Simulation summary

MgCd2Te3 (No. 119) / r2SCAN+rVV10 / B_0 41 GPa
Fe2Pd5 (No. 15) / DFT (r2SCAN) / B_0 174 GPa
Mn13Fe2 (No. 2) / DFT (r2SCAN) / B_0 84 GPa
DyTiSi (No. 129) / DFT (r2SCAN) / B_0 95 GPa
Ba9In4 (No. 87) / r2SCAN+rVV10 / B_0 18 GPa
Hg(OH)F (P212121) / r2SCAN+rVV10 / B_0 48 GPa
Lu2Ni3Si (P63/mmc) / DFT (r2SCAN) / B_0 142 GPa
Mg24Ni7PdO32 (No. 221) / r2SCAN+U / B_0 177 GPa
In24HfAs7Se24 (No. 1) / r2SCAN+rVV10 / B_0 32 GPa
Sb(TeO3)Cl (No. 62) / r2SCAN+rVV10 / B_0 35 GPa
ThFeAl4 (Pmma) / DFT (r2SCAN) / B_0 97 GPa
NaGaP (C2/m) / DFT (PBEsol) / B_0 41 GPa
Magnéli phase V8O15 / r2SCAN+U / B_0 208 GPa
SrAc5Te8 (No. 82) / r2SCAN+rVV10 / B_0 50 GPa
κ-Ga2O3 (Pna21) / DFT (r2SCAN) / B_0 201 GPa [measured: Ga2O3 (β, C2/m): bulk modulus = 202 GPa]
CsNb6Te8 (No. 147) / r2SCAN+rVV10 / B_0 71 GPa
KV3O7 (Pmmn) / r2SCAN+U / B_0 34 GPa
MoGa2 (No. 63) / DFT (r2SCAN) / B_0 164 GPa
HfSn6Te8 (R-3) / r2SCAN+rVV10 / B_0 19 GPa
Y3Ni3Zn (Cmcm) / DFT (r2SCAN) / B_0 90 GPa
NiSb2O4 (P42/mbc) / r2SCAN+U+rVV10 / B_0 69 GPa
m-TaS3 / r2SCAN+rVV10 / B_0 48 GPa
Mg3ZrZn4 (No. 123) / DFT (r2SCAN) / B_0 72 GPa
BeAl2SiN4 (No. 7) / DFT (r2SCAN) / B_0 221 GPa